When a surface Hf atom (bonded to 7 O, and to F of the adsorbate; 4.5 Å below the adsorbate-free surface's top heavy atom) beside reacted ClF3 (split into ClF2 (on Hf) and F (on Hf)) on F-terminated amorphous HfO2 (6.7 F nm⁻²) (coverage 0.84 × 10¹⁴ cm⁻²) is calculated with HSE06 ΔSCF on r2SCAN+rVV10 geometries (remark: its lab check passed, but had no case like this; one small patch, and a learned potential made the glass; the surface is metastable, as it has a lower form; its calibration, in a metal, may not carry over; other products may be lower; less sure for a transition metal in a compound), the Hf 4f7/2 core-level binding energy (CLBE, from the surface's pre-adsorption vacuum level, aligned to one measured peak) is 22.04 eV.
We ran r2SCAN on a Zn atom (neighbours O at 1.96, 2.00, 2.06 and 2.14 Å; H at 1.67 Å; nearest metal In at 3.00 Å; 1.67 Å from the defect) at interstitial H (charge -1; as H on metal; nearest metals Zn at 1.7 Å, In at 1.9 Å, In at 2.7 Å, In at 3.1 Å and In at 3.2 Å) in amorphous ternary oxide containing indium and zinc in a mole ratio of 2 to 1 (remark: such values missed their lab check; a learned potential made the glass; usually not the lowest form at this charge; the sign means little, as η is near 1) and found that its ⁶⁷Zn NQCC (C_Q) is -9.1 MHz and its EFG asymmetry parameter η is 1.
We ran optB86b-vdW on r2SCAN geometries on Co migration by the vacancy mechanism in NiSi2 (Fm-3m) (starting from Co on Si's site and a vacancy of Si, whose lowest pair has Co moved to Ni's site, rich limits set by the pure elements or spontaneous vacancies, ignoring other compounds) (remark: the same calculation in r2SCAN missed its lab check; an upper bound; diffusion in real samples may be far faster) and found that its Ea for diffusion, equilibrium cv, Ni-rich is 1.61 eV and its Ea for diffusion, equilibrium cv, Si-rich is 2.10 eV.
When randomly distributed Ru_Al substitutional defects in Al (Fm-3m) (5.8 defects per 100 lattice sites) is calculated with PBEsol, the RMS atomic displacement from lattice sites is 0.09 Å and the largest principal strain against the perfect crystal at equal volume, in any cell, uncertain by up to 2 points is 0.5 %.
When the 102 O atoms in amorphous In-Ga-Zn oxide (In:Ga:Zn = 4:1:1) (defect-free, quenched sample 7) is calculated with r2SCAN (remark: not checked against measurements; a learned potential made the glass), the average initial-state chemical shift in O 1s binding energy for the 21 sites that are 4-fold coordinated by indium, referenced to the mean over all oxygen sites is 0.05 eV and the average O 1s binding energy of the 7 atoms bound to 1 In, 1 Ga and 1 Zn relative to that of all O atoms (initial-state approximation) is 0.03 eV.
We ran ωB97X-D3(BJ) on the gas-phase reaction CpRh(C2H4)2 + PH3 → Rh(C2H4)2(PH2) + C5H6 and found that its ΔrS(298 K, 1 bar) is 24.9 J/(mol K) and its ZPE contribution to the enthalpy of reaction is 2.3 kJ mol⁻¹.
We ran HSEsol on Mg on In's site next to Zr on In's site in bixbyite In2O3 (Ia-3) (in its lowest form at each charge) (remark: the supercell may bias an open shell's anisotropy; not checked against measurements) and found that its minimum principal component of the elastic dipole tensor, charge state +1, Fermi level at the valence band maximum (positive for expansion) is -6.8 eV, its P2 (principal elastic dipole components ordered P1 ≤ P2 ≤ P3, positive = expansive), q = +1, EF = E_VBM is -4.7 eV and its largest principal value of the elastic dipole tensor in charge state +1 with the Fermi level at the VBM (positive for lattice expansion) is -1.8 eV.
We ran harmonic transition-state theory on optB88-vdW//rev-vdW-DF2 on the elementary step cyclo[CH2CH2CH2CH2CH2]_ads → cyclo[CH2CH2CH2CH2CH]_ads + H_ads at the Al-terminated NiAl(100) surface (remark: the same calculation in rev-vdW-DF2 missed its lab check on barriers) and found that its log10 of the forward rate constant in s⁻¹ at 200 °C is 4.0, its log10 of the forward rate constant in s⁻¹ at 300 °C is 5.3, its log10 of the forward rate constant in s⁻¹ at 400 °C is 6.3, its log10(k_rev/s⁻¹) at 300 °C, per site at unit coverages is -0.6 and its log10 of the reactive sticking probability at 300 °C is -6.3.
We ran r2SCAN on a Zn atom (bonded to 4 O; 3.62 Å from the defect) at interstitial H (charge +1; as a hydroxyl; nearest metals Zn at 2.3 Å, Zn at 2.4 Å, Ga at 2.8 Å, Zn at 3.1 Å and Ga at 3.2 Å) in amorphous 1:1:2 indium-gallium-zinc oxide (remark: not checked against measurements; a learned potential made the glass; without the cell's charged background, about 0.2 eV higher per unit of positive charge; with the core hole its sign may differ) and found that its Zn 1s binding energy shift in the initial-state approximation, relative to the Zn mean in the pristine film is -0.09 eV and its initial-state contribution to the Zn 1s binding energy shift, referenced to the same atom with no defect present is 0.08 eV.
We ran r2SCAN on grain-boundary diffusion of N in the Σ9 (114)[1-10] symmetric tilt boundary of bcc Mo (remark: this method missed its lab check) and found that its Ea along [1-10], with any defect formation energy included is 1.31 eV, its Ea along [22-1], with any defect formation energy included is 2.92 eV, its activation energy in the easiest direction minus the bulk value is 0.52 eV and its activation energy in the easiest direction minus the bulk value, plus the segregation energy is -1.73 eV.
We ran ωB97X-D3(BJ) on the bimolecular gas-phase exchange GaH2F + BH3 → GaH3 + BH2F and found that its ΔrS(298 K, 1 bar) is -0.4 J/(mol K) and its ZPE contribution to the enthalpy of reaction is 0.0 kJ mol⁻¹.
We ran LAK on r2SCAN geometries on an O atom (bonded to 3 In and 1 Ga at 1.90 to 2.32 Å) in amorphous ternary oxide containing indium and gallium in a mole ratio of 1 to 1 (quenched structure 8, no defects) (remark: such values missed their lab check; a learned potential made the glass) and found that its ¹⁷O quadrupolar coupling constant C_Q is -2.74 MHz.
We ran harmonic transition-state theory on RPBE//rev-vdW-DF2 on the surface reaction RuF5(ads) + H(ads) → RuF4(ads) + HF(ads) on Ru(0001) bearing 11.8 preadsorbed H per nm² (supercell area of 1.02 nm²) (remark: only an estimate, as no saddle converged; may be too fast, as any rise to the separated fragments isn't counted) and found that its base-10 logarithm of the per-site forward rate constant in s⁻¹ at 200 °C and unit coverages is -4.5, its base-10 logarithm of the per-site forward rate constant in s⁻¹ at 300 °C and unit coverages is -1.3 and its base-10 logarithm of the per-site forward rate constant in s⁻¹ at 400 °C and unit coverages is 0.9.
We ran harmonic transition-state theory on RPBE//rev-vdW-DF2 on the reaction HfCp2Cl2* → Hf(cyclo[CCHCHCHCH])CpCl2* + H* on Hf/N-terminated HfN(100) (remark: the barrier may be too low, as DFT didn't follow the whole path) and found that its log10 of the forward rate constant in s⁻¹ at 200 °C is 5.7, its log10 of the forward rate constant in s⁻¹ at 300 °C is 6.8, its log10 of the forward rate constant in s⁻¹ at 400 °C is 7.6, its log10(k_rev/s⁻¹) at 300 °C, per site at unit coverages is 1.6 and its log10 of the reactive sticking probability at 300 °C is -5.6.
We ran r2SCAN on an O atom (bonded to 2 In and 1 Ga; to 1 In and 2 Ga without the defect; 2.04 Å from the defect) at an O vacancy (charge +2; the missing O was bonded to 4 In; nearest metals In at 2.0 Å, In at 2.3 Å, In at 2.3 Å, In at 2.4 Å and Ga at 3.8 Å) in amorphous 2:3:1 indium-gallium-zinc oxide (remark: not checked against measurements; a learned potential made the glass; includes a lasting rearrangement of the glass; without the cell's charged background, about 0.2 eV higher per unit of positive charge; with the core hole its sign may differ) and found that its O 1s binding energy shift in the initial-state approximation, relative to the O mean in the pristine film is 0.33 eV and its initial-state contribution to the O 1s binding energy shift, referenced to the same atom with no defect present is 0.07 eV.
When La_Si defect near the interface between amorphous La2O3 and the amorphous SiO2 beneath it (site in the amorphous SiO2 film, 3.0 Å off interface 1, CN = 4 (O)) is calculated with TASK (remark: one site in one model; shallow levels aren't counted; includes a wider rearrangement of the stack), the equilibrium charge state over the entire bandgap of amorphous La2O3 is -1 e.
When an O atom (bonded to 2 Si at 1.62 to 1.67 Å with an angle of 119°; 3.1 Å from the defect's centre; 0.4 Å into the amorphous SiO2 from the interface) at a Ge dangling bond (backed by two Si and one Ge) (charge 0; spin moment 1 μB; 1.4 Å into the Si0.25Ge0.75 from the interface) in a stack of SiO2 film on a relaxed Si0.25Ge0.75(001) substrate is calculated with r2SCAN ΔSCF on HSE06 geometries (remark: atoms' shifts narrowly missed their lab check; one small model of the interface; the alloy is an ordered stand-in; the mean of any spin-split line), the change in the same atom's O 1s binding energy on introducing the defect is -0.05 eV.
When Al(CH3CH(CH2)CH3)(dmap) adsorbed on Al/Cu-terminated η2-CuAl(001) (axes b < c < a) (dmap: 1-dimethylamino-2-propoxide) is calculated with RPBE//rev-vdW-DF2 (remark: the same calculation in rev-vdW-DF2 missed its lab check), the formation energy (reference states: Al(s), CH4(g), H2O(g), NH3(g), H2(g)) is 7.41 eV.
When C interstitial near the nitrided SiO2/4H-SiC interface on the polar faces (1.2 Å into the amorphous SiO2 from interface 1, the Si face, (0001), of 4H-SiC against nitrided SiO2, bonded to 1 C + 1 H at charge +2, bonded to 1 C + 1 H + 2 Si at charge -2) is calculated with HSE06 (remark: one site in one model; the defect moves or rebonds away from this site; this method missed its lab check), the trap energy ET − EV for the +1/0 transition, with EV of 4H-SiC is 0.88 eV, the +1/0 ionization level below the CBM of 4H-SiC is 2.26 eV, the (+1/0) charge transition level above the VBM of amorphous SiO2 is 3.43 eV, the CTL (+1/0) depth below the a-SiO2 CBM is 4.04 eV, the trap energy ET − EV for the 0/-2 transition, with EV of 4H-SiC is 3.12 eV and the 0/-2 ionization level below the CBM of 4H-SiC is 0.01 eV.
When a C atom (in C2H5Zn; bonded to 3 H and C) of the adsorbed product of the step ZnEt2 → ZnEt* + Et* on bare TiN(100) (coverage 0.86 per nm²) is calculated with r2SCAN ΔSCF on r2SCAN+rVV10 geometries (remark: not checked against measurements; the product may have lower forms), the C 1s core-level shift vs. C bonded to 3 H and C in gaseous DEZ (adsorbate-free surface work function added) is -2.22 eV, the initial-state part of the C 1s shift (relative to C bonded to 3 H and C in gaseous ZnEt2, after adding the adsorbate-free surface's work function) is -0.11 eV and the final-state (screening) part of the C 1s shift (relative to C bonded to 3 H and C in gaseous ZnEt2, after adding the adsorbate-free surface's work function) is -2.11 eV.
When a Zn atom (neighbours O at 1.89, 2.04 and 2.06 Å; H at 1.66 Å; nearest metal Zn at 2.68 Å; 1.66 Å from the defect) at an O vacancy holding one H (charge +1; as H on metal; the missing O was bonded to 4 Zn; nearest metals Zn at 2.0 Å, Zn at 2.0 Å, Zn at 2.9 Å, Zn at 2.9 Å and Zn at 3.3 Å) in amorphous 1:3:6 indium-gallium-zinc oxide is calculated with HSE06 ΔSCF on r2SCAN geometries (remark: not checked against measurements; a learned potential made the glass; without the cell's charged background, about 0.2 eV higher per unit of positive charge), the Zn 2p BE shift vs. mean Zn BE of the defect-free film is 0.69 eV.
We ran RPBE on a 3-atom Zn cluster on bare RuAl(110) (unreacted with the surface) (remark: the same calculation in r2SCAN+rVV10 missed its lab check) and found that its relative energy of the upright or heaped isomer with respect to the flat-lying isomer is 1.05 eV.
When the dissociation of adsorbed Co(CH2CHCH2)(CO)3 into adsorbed Co(CH2CHCH2)(CO)2 and CO on mixed Co/Si-terminated CoSi(100) precovered with 20.5 cobalt atoms per nm² (supercell area of 1.56 nm²) is calculated with r2SCAN+rVV10//rev-vdW-DF2 (remark: the same calculation in rev-vdW-DF2 missed its lab check on clean surfaces' barriers; the energy of spin polarization is rev-vdW-DF2's; the barrier may be far too high, as the top wasn't joined to the reactant; no saddle, as the path falls straight to the products; the slab's lower magnetic state isn't used), the apparent barrier along the proposed path, referenced to the gas-phase reactant is -4.68 eV.
We ran ωB97M-V//ωB97X-D3(BJ) on the gas-phase dissociation P(NH2)(NHtBu)2⁺ → P(NH2)(NHtBu)⁺ + NHtBu (remark: not checked against measurements) and found that its 0 K dissociation energy is 1.89 eV.